DFT results

SnGe13 (space group I-4m2) was studied in PET-OMat-S (machine-learned potential), where its elastic tensor component C44 equals 47.63 GPa, its Hill-averaged Poisson ratio equals 0.212, its empirically estimated Vickers hardness equals 5.729 GPa, its v_L (polycrystal) equals 4.522 km s⁻¹, its v_t (polycrystal) equals 2.734 km s⁻¹ and its Θ_D (elastic) equals 308.4 K.

CsNa2InCl6 (space group R3) was studied in HISS, where its theoretical E_gap equals 5.87 eV.

cubic CeO2 (uniaxially strained by -0.75% along [001]) was studied in HSE06 hybrid DFT, where its theoretical E_gap equals 3.51 eV. As measured, unstrained CeO2 (Fm-3m) has a band gap of 3.19 eV.

Within r2SCAN meta-GGA, RuGe (space group Pm-3m) is found to have a v_L (polycrystal) of 5.619 km s⁻¹, a v_t (polycrystal) of 2.697 km s⁻¹ and a Θ_D (elastic) of 377.9 K.

Within OFR2, AlZr2Ti (space group P4/mmm) is found to have an E_form of -0.20 eV atom⁻¹.

AgAlGeO4 (space group I-4) was studied in HSE06 hybrid DFT, where its theoretical E_gap equals 3.46 eV.

InGaPSb (space group Pmm2) was studied in HSE06 hybrid DFT, where its a equals 4.227 angstrom, its cell parameter along the b axis equals 4.251 angstrom, its lattice parameter c equals 12.07 angstrom, its density ρ equals 5.165 g/cm3, its mean nearest-neighbor separation equals 2.568 angstrom and its minimum distance from Sb to its nearest neighbors equals 2.627 angstrom.

Ta2NbAsP2 (space group Amm2) was studied in HSE06 hybrid DFT, where its E_form equals -1.01 eV atom⁻¹.

Within r2SCAN meta-GGA, GaAl3N3As (space group Pm) (+1.6% uniaxial strain along [100], other dimensions held) is found to have a mean nearest-neighbor separation of 1.974 angstrom, a minimum distance from N to its nearest neighbors of 1.866 angstrom and a maximum distance from N to its first-shell neighbors of 2.157 angstrom.

Ga4PSb3 (space group P3m1) was studied in DFT-LDA, where its volume per atom equals 25.7 Å^3/atom.

InSbS4 (space group I-4) was studied in r2SCAN meta-GGA, where its E_form equals -0.35 eV atom⁻¹.

Within r2SCAN meta-GGA, Li2SnF6 (space group P-31m) is found to have a volume per atom of 10.6 Å^3/atom.

Within r2SCAN meta-GGA, NaPtPS4 (space group I4/mcm) (at 1.5 GPa) is found to have an ε_s of 7.4.

Within DFT (PBEsol), Al2Y (space group I4/mmm) is found to have a DOS within ~0.2 eV of E_F of 0.738 states/eV per atom.

hexagonal La2O3 (space group P-3m1) (uniaxially strained by -0.75% along [1-100]) was studied in r2SCAN meta-GGA, where its ΔE vs. the undeformed cell equals 0.264 meV/atom and its longitudinal stress in uniaxial tension (+) or compression (−) equals -0.683 GPa.

TiAuAg2 (space group I4/mmm) was studied in DFT (PBEsol), where its DOS within ~0.2 eV of E_F equals 0.828 states/eV per atom, its Fermi velocity averaged over the Fermi surface equals 2.678 10⁵ m/s, its spin polarization near the Fermi level equals 5.13 %, its Voigt–Reuss–Hill shear modulus equals 45.87 GPa, its Young's modulus (Voigt–Reuss–Hill average) equals 124.4 GPa and its elastic tensor component C11 equals 180.2 GPa.

Within r2SCAN+D3(BJ), SrMgS2O8 (space group R-3) is found to have an effective mass of electrons of 0.49 m0.

Within HISS, Ta5Ru (space group Cmmm) is found to have a volume per atom of 17.1 Å^3/atom.

Within r2SCAN+SOC, GeSi3C3Sn (space group R3m) is found to have an E_form of 0.35 eV atom⁻¹.

Within PET-OMat-S (machine-learned potential), Zr8Ni3Ge (space group P422) (constrained to the Zr8Si3Ge lattice) is found to have a lowest zone-center optical phonon frequency (negative if imaginary) of 77.45 cm^-1.

Ba2Zn4Bi3P (space group C222) (+1.5% biaxial strain parallel to (001)) was studied in r2SCAN meta-GGA (remark: doubtful), where its DOS within ~0.2 eV of E_F equals 0.234 states/eV per atom and its ΔE vs. the undeformed cell equals 3.677 meV/atom.

Within DFT (PBEsol), Mg9InAl2 (space group P4/mmm) is found to have a lowest zone-center optical phonon frequency (negative if imaginary) of 67.48 cm^-1.

Within PET-MAD-S 1.6 (machine-learned potential), ordered TiSi0.5Ge1.5 (space group P3m1) (remark: doubtful: it relaxed to a cell whose proportions differ from the given one's by over 8%) is found to have a lowest zone-center optical phonon frequency (negative if imaginary) of -54.52 cm^-1.

Within PET-OMat-S+D3(BJ) (machine-learned potential), BeZn7S5Se3 (space group P3m1) is found to have an E_form of -0.80 eV atom⁻¹.

Within r2SCAN meta-GGA, Ba2InO3Br (space group P4/nmm) (-2% biaxial strain parallel to (001)) is found to have a volume per atom of 19.9 Å^3/atom.

Mg2Sn4Te2SSe3 (space group Cm) was studied in DFT (PBEsol), where its lowest zone-center optical phonon frequency (negative if imaginary) equals 32.39 cm^-1.

Within r2SCAN meta-GGA, ordered Ga0.2In0.8N (space group I-4m2) is found to have a lowest zone-center optical phonon frequency (negative if imaginary) of 81.06 cm^-1.

FeCoAl2 (space group Fm-3m) was studied in EAM (force field), where its volume per atom equals 13.2 Å^3/atom.

Within PET-MAD-S 1.6+D3(BJ) (machine-learned potential), Mg2TaN3 (space group C2/c) is found to have a Voigt–Reuss–Hill shear modulus of 80.32 GPa, a Young's modulus (Voigt–Reuss–Hill average) of 203.2 GPa, a Hill-averaged Poisson ratio of 0.265, a v_L (polycrystal) of 6.369 km s⁻¹, a v_t (polycrystal) of 3.600 km s⁻¹ and a Θ_D (elastic) of 518.9 K.

SrInSnH (space group P3m1) was studied in MGGAC, where its reciprocal of the direction-averaged inverse hole effective mass equals 0.131 m0.

KTlI2 (space group R3m) was studied in DFT-LDA, where its E_form equals -1.26 eV atom⁻¹.

Within r2SCAN meta-GGA, ordered Mg0.5Cd0.5As2 (space group F222) (m/n superlattice, m = 1, n = 1) is found to have a direction-averaged lattice contribution to the thermal conductivity at 300 K of 4.882 W/(m K) and a mean κ_lat of the monoisotopic crystal at T = 300 K of 4.927 W/(m K).